ωB97M-V//ωB97X-D3(BJ) gives the gas-phase dissociation RhCp(NMe3) → RhCp + NMe3 (remark: not checked against measurements) a D_0 of 1.10 eV.
r²SCAN+rVV10 gives the reaction O-H* + HfCp(NMe2)3 → O-Hf(C5H5)(NMe2)2* + HNMe2 (HfCp(NMe2)3 = (cyclopentadienyl)tris(dimethylamido)hafnium) at a full inhibitor layer of methanethiol (bound by MeSH + OH* → CH3S* + H2O; 3.3 per nm²) on a-HfO2 with an OH site density of 6.7 sites/nm² (1.19 nm² cell) (remark: a spectator ligand has slipped on or left its metal; one patch of a glass that a learned potential made) a reacting H–N bond distance at the saddle point of 1.60 Å, a reacting Hf–O bond distance at the saddle point of 3.33 Å, a reacting O–H bond distance at the saddle point of 1.08 Å and a reacting Hf–N bond distance at the saddle point of 2.21 Å.
HSE06-D3(BJ)//r²SCAN+rVV10 with a ωB97M-V cluster correction gives the etch step (*Ge)SiI3 + HF(g) + H2O(g) → *GeH + H2O(g) + SiI3F(g) (HF breaking the last Si-Ge back bond, with H2O as the proton's relay) on Ge(111), with one H on each top Ge atom (1.25 nm² cell) (remark: r2SCAN+rVV10 missed its lab check on barriers; a higher saddle may lie on the way; the saddle covers only part of the step) a barrier height ΔE‡ above the adsorbed pre-reaction complex of 2.02 eV, an E(TS) − E(separated reactants) of 1.28 eV and a ΔE‡_rev (adsorbed products → TS) of 2.35 eV.
r²SCAN + harmonic transition-state theory predicts that regular O atom near the a-HfO2/a-In3GaZn2O8 interface (4.0 Å into the amorphous In3GaZn2O8 from interface 1, total charge +1, reaction: O-H → H on another O, sought towards the channel's middle) (remark: one path at one site in one model; only H's modes are counted, with one too many at the saddle; no tunnelling; not checked against measurements) has a forward-rate isotope ratio, H over D, at T = 125 °C of 2.0 and a forward-rate isotope ratio, H over D, at T = 400 °C of 1.5.
ωB97M-V//PBE0-D3(BJ) predicts that the gas-phase reaction Y(iPr-amd)3 → Y(iPr-amd)2 + iPr-amd (iPr-amd: N,N'-diisopropylacetamidinato) (remark: not checked against measurements; the functionals disagree widely) has a BDE at 298 K of 517.9 kJ mol⁻¹, a reaction Gibbs free energy at 298 K and 1 bar of 448 kJ mol⁻¹, a reaction Gibbs free energy at 500 K and 1 bar of 399 kJ mol⁻¹ and a reaction Gibbs free energy at 700 K and 1 bar of 350 kJ mol⁻¹.
r²SCAN+rVV10 gives a Pca2_1 ZrO2 (100) slab in vacuum (6 cation layers) (polar axis c, with 1 HF taken up on each face per 26 Å² cell) (remark: not checked against measurements) an average metal–fluorine bond distance for surface F bonded to 2 cations of 2.13 Å, an average Bader charge on surface F atoms bonded to 2 cations of -0.76 e, an average metal–oxygen bond distance for surface O bonded to 2 cations of 1.99 Å, an average Bader charge on surface O atoms bonded to 2 cations of -1.22 e, an average metal–oxygen bond distance for surface O bonded to 3 cations of 2.15 Å and an average Bader charge on surface O atoms bonded to 3 cations of -1.35 e.
r²SCAN+rVV10//rev-vdW-DF2 gives SiHN(CH3)2* decomposition to N(CH3)2* + SiH* on an Si-terminated MnP-type RhSi(011) slab with axes labelled so that b < a < c (remark: not checked against measurements) a reaction energy relative to isolated adsorbed species, without coadsorbate interactions of 0.60 eV.
r²SCAN ΔSCF on r²SCAN+rVV10 geometries gives a C atom (bonded to 2 F, and to 2 Si of the surface) of intact adsorbed CF2 on pristine p(2×2)-reconstructed Si(100) with buckled dimers (coverage 0.85 per nm²) a C 1s binding energy (referenced to the vacuum level of the adsorbate-free surface, calibrated to one measured line) of 292.41 eV.
r²SCAN+rVV10//rev-vdW-DF2 predicts that the reaction CH2NCH2* → CH2N* + CH2* on Si-terminated PtSi(011) (axes b < a < c) (remark: the same calculation in rev-vdW-DF2 missed its lab check) has an energy barrier for the surface reaction from the adsorbed initial state of 0.96 eV.
HSE06 ΔSCF on r²SCAN geometries gives an In atom (with a share of the trapped electrons; neighbours O at 2.07, 2.11 and 2.12 Å; nearest metal In at 2.77 Å; 1.46 Å from the defect) at an O vacancy (charge 0; the missing O was bonded to 3 In and 1 Zn; nearest metals In at 1.5 Å, In at 2.0 Å, Zn at 2.8 Å, In at 2.8 Å and In at 3.3 Å) in reduced-density amorphous InGaZnO4 (ρ = 5.24 g cm⁻³) (remark: not checked against measurements; a learned potential made the glass) a XPS chemical shift ΔEb of the In 3d level relative to its mean in the defect-free film of -0.19 eV.
DFT (r2SCAN) predicts that an extra Cs atom in amorphous Si3N4 (charge +1, mean over cells) (remark: a learned potential made the glass; the guest binds to a flaw of the glass in some cells) has a Bader charge of Cs in the initial state of the migration of 0.76 e, a total magnetic moment in the initial state of migration of 0 μ_B, a Cs nearest-neighbor distance before migration of 2.68 Å and an E_strain of the glass (initial state of migration) of 0.70 eV.
r²SCAN+rVV10 gives a single W adatom on β-Si3N4(0001) with 6.0 Si-H and 6.0 NH per nm² (including any reaction with the surface) (remark: this method missed its lab check; it reacts with the surface, and a lower structure may well be missing) an Eb = E_slab + E_atom − E_slab+atom of 1.99 eV.
PW6B95-D3(BJ)//ωB97X-D3(BJ) gives an intermediate formed when AlF3 undergoes gas-phase ligand exchange with Al(C2H5)3 to yield Al(C2H5)F2 and Al(C2H5)2F (singlet, with both the old and the new bonds) (remark: not checked against measurements) an enthalpy change from the free reactants at 298 K of -168.2 kJ mol⁻¹.
ωB97M-V//ωB97X-D3(BJ) gives CF2I–CF2I bond cleavage in gas-phase CF2ICF2I (parent molecule: tetrafluoro-1,2-diiodoethane) (remark: not checked against measurements) a D_0 of 3.70 eV.
DFT (r2SCAN) gives an In atom (bonded to 6 O; 2.80 Å from the defect) at interstitial H (charge -1; as a hydroxyl; nearest metals In at 2.5 Å, Zn at 2.7 Å, In at 2.8 Å, In at 2.8 Å and In at 3.1 Å) in a-In–Ga–Zn–O with cation ratio In:Ga:Zn = 2:1:3 (remark: not checked against measurements; a learned potential made the glass; it may ionize in a larger cell; metals trap two of the electrons, and in HSE06 such forms are almost never as stable as charge +1; includes a lasting rearrangement of the glass; without the cell's charged background, about 0.2 eV higher per unit of positive charge; with the core hole its sign may differ) an initial-state chemical shift of the In 1s binding energy from its mean in the defect-free film of 0.11 eV and an initial-state In 1s core-level binding energy shift relative to the same atom in the defect-free structure of 0.05 eV.
DFT (r2SCAN) gives a rhenium-for-indium substitution in cubic In2O3 (in its lowest form at each charge) (remark: the supercell may bias an open shell's anisotropy; not checked against measurements) a strain derivative of the defect formation energy, dE_f/dε, for biaxial tension in the (001) plane, q = +1, EF at the VBM of 40 meV/%, a minimum ∂E_form/∂ε over orientations, uniaxial tension along [110] with lateral relaxation, charge state +1, Fermi level at Ev of 12 meV/% and a strain coefficient of the formation energy (tension positive) for uniaxial loading along [110] with free lateral relaxation, most positive over orientations, charge +1, Fermi level at EV of 15 meV/%.
HSE06 on r²SCAN geometries gives a Ga atom (bonded to 4 O; 2.61 Å from the defect) at an O vacancy (charge 0; the missing O was bonded to 2 In and 1 Ga; nearest metals In at 1.8 Å, In at 2.3 Å, Ga at 2.6 Å, Ga at 3.0 Å and Ga at 3.3 Å) in a-In–Ga–Zn–O with cation ratio In:Ga:Zn = 3:2:1 (remark: such values missed their lab check; a learned potential made the glass; it may ionize in a larger cell) a ⁷¹Ga quadrupolar coupling constant C_Q of 24.7 MHz.
rev-vdW-DF2 gives SiCl4* → SiCl3* + Cl* on the Si-terminated Mo5Si3(110) surface (remark: this method missed its lab check) an energy barrier for the surface reaction from the adsorbed initial state of 0.53 eV and an ETS relative to the gas-phase reactant of 0.13 eV.
ωB97X-D3(BJ) predicts that gaseous Sc(SH)3⁺ (doublet, cation of: tris(sulfanyl)scandium) has a length of the shortest bond between central Sc and ligand S of 2.297 Å, a longest Sc–S distance from the central atom to a ligand of 2.425 Å, a minimum S-Sc-S angle of 72 ° and a largest sulfur–scandium–sulfur bond angle of 111 °.
DFT-PBEsol predicts that Y-doped wurtzite AlN with Y on 33.3% of cation sites ((0001) film at +3% biaxial strain, one quasi-random Al32Y16N48 cell) (remark: not checked against measurements) has an ε⊥(0) relative to c at fixed strain of 11.62 and a static dielectric constant along c at fixed strain of 16.25.
LAK on r²SCAN geometries gives a Ga atom (bonded to 5 O; 3.83 Å from the defect) at an O vacancy holding two H (charge 0; as two H on metals; the missing O was bonded to 1 In, 1 Ga and 2 Zn; nearest metals In at 1.9 Å, Ga at 2.0 Å, Zn at 2.1 Å, Zn at 2.2 Å and Zn at 3.6 Å) in a-In–Ga–Zn–O with cation ratio In:Ga:Zn = 2:1:1 (remark: such values missed their lab check; a learned potential made the glass) a ⁷¹Ga quadrupolar coupling constant C_Q of -14.7 MHz.
LAK on r²SCAN geometries gives an In atom (bonded to 5 O; 2.74 Å from the defect) at interstitial H (charge -1; as a hydroxyl; nearest metals Zn at 2.6 Å, In at 2.7 Å, In at 2.7 Å, Zn at 2.9 Å and In at 2.9 Å) in amorphous In-Ga-Zn oxide (In:Ga:Zn = 2:1:2) (remark: such values missed their lab check, which had only other elements; a learned potential made the glass; it may ionize in a larger cell; metals trap two of the electrons, and in HSE06 such forms are almost never as stable as charge +1) a C_Q(¹¹⁵In) of 229 MHz.
PBEsol (partly with r²SCAN force constants) + T-matrix and Boltzmann transport gives Ni on Si's site in 4H-SiC [P63mc] (4H polytype, hexagonal (h) Si site, charge -1, 3 unpaired electrons, no free-carrier scattering, 1e20 defects/cm³) (remark: the same calculation in r2SCAN missed its lab check on dopants that give free carriers; the defect's scattering is probably a little low; leaves out scattering by the defect's spin or reorientation; from a small supercell, whose images affect the defect strongly) a defect contribution to the mean phonon scattering rate at 2 THz of 0.20 ns⁻¹, a defect contribution to the mean phonon scattering rate at 3 THz of 1.5 ns⁻¹, a defect contribution to the mean phonon scattering rate at 4 THz of 9.6 ns⁻¹, a defect contribution to the mean phonon scattering rate at 6 THz of 280 ns⁻¹, a defect contribution to the mean phonon scattering rate at 8 THz of 86 ns⁻¹ and a defect contribution to the mean phonon scattering rate at 12 THz of 90 ns⁻¹.
optB88-vdW//rev-vdW-DF2 predicts that the reaction CH2CH* → C2H2* + H* on Si-terminated C49-TiSi2(021) (axes a < c < b) (remark: not checked against measurements) has a reaction energy relative to isolated adsorbed species, without coadsorbate interactions of 0.19 eV.
r²SCAN+rVV10 gives polar orthorhombic (Pca21) HfO2 with Al on 6.25% of the cation sites and compensating vacancies on 1.56% of the O sites ((111) film at +2% biaxial strain, one quasi-random Hf30Al2O63 cell) an effective number of nearest neighbors of Al of 5.1, a mean bond distance of Al to its bonded neighbours of 1.913 Å, an effective number of nearest neighbors of Hf of 6.5, a mean bond distance of Hf to its bonded neighbours of 2.125 Å, an effective number of nearest neighbors of O of 3.3 and a mean bond distance of O to its bonded neighbours of 2.112 Å.
HISS + transition-state theory with a kT/h prefactor gives V_O near the a-SiO2/a-InGaZnO4 interface, model 2 (1.8 Å into the amorphous SiO2 from interface 1, total charge +1, reaction: among the atoms of Si-H-Si, a step that breaks In-O, In-O, Zn-O, O-Si and Si-H and forms In-O, In-O, Si-Si and O-H) (remark: one path at one site in one model; a more direct path may be much lower; more than one step, with one saddle converged; not checked against measurements) an order of magnitude, log10(k/s⁻¹), of the forward rate with zero-point vibrational energy correction at 125 °C of -34.8 and an order of magnitude, log10(k/s⁻¹), of the forward rate with zero-point vibrational energy correction at 400 °C of -15.1.
r²SCAN + dilute-defect thermodynamics predicts that antisite hafnium on the silicon sublattice in HfSi [No. 62] (remark: not checked against measurements) has an apparent defect formation energy at 300 °C, stoichiometric composition of 5.24 eV, an Arrhenius formation energy at 300 °C in Hf-rich material (0.2 at.% excess Hf) of 0.72 eV and an Arrhenius formation energy at 300 °C in Si-rich material (0.2 at.% excess Si) of 8.69 eV.
DFT (r2SCAN) predicts that oxygen vacancy near the a-Al2O3/a-InGa3Zn2O8 interface (0.4 Å into the amorphous Al2O3 from interface 2, total charge +2, reaction: H in the O vacancy + H on a nearby anion → the vacancy + H2) (remark: one path at one site in one model; the H2 is bound to the site; an end point may not be fully relaxed; the path dips below its start; the reactants have a lower arrangement; not checked against measurements) has a ΔE = E_final − E_initial of 0.53 eV.
DFT (r2SCAN) predicts that tin on a gallium site at an I1-type (0001) stacking fault in GaN [No. 186] (charge +1) (remark: not checked against measurements) has a dopant segregation energy at the site closest to the fault plane, taken from the side of the polar fault with the lower dopant energy, negative values meaning segregation is favored of 0.013 eV and a dopant segregation energy at the most favorable site near the fault, taken from the side of the polar fault with the lower dopant energy, negative values meaning segregation is favored of -0.001 eV.
DFT (r2SCAN) gives a platinum-for-aluminum substitution in CuAu-ordered AlGaAs2 (an ordered alloy) (remark: the spin is unsure) a number of unpaired electrons in the +2 charge state of 1, a number of unpaired electrons in the -2 charge state of 1, a Pt local moment for q = +2 (PAW sphere) of 0.27 μ_B and a Pt local moment for q = -2 (PAW sphere) of 0.33 μ_B.
scalar-relativistic MP2 gives an isolated neutral Tc–Pd atom pair (lowest electronic state found, head-on collision, by centre-of-mass energy) (remark: not checked against measurements; far from CCSD(T), as second order isn't enough) a turning-point distance for a collision energy of 10 eV of 1.573 Å.
DFT (r2SCAN) gives the chlorine interstitial in tetragonal GeO2 a r_min(Cl–O), charge state q = +3 of 1.70 Å, a r_min(Cl–O), charge state q = +2 of 1.74 Å, a r_min(Cl–O), charge state q = +1 of 1.74 Å, a r_min(Cl–O), charge state q = 0 of 2.01 Å and a r_min(Cl–Ge), charge state q = -1 of 2.17 Å.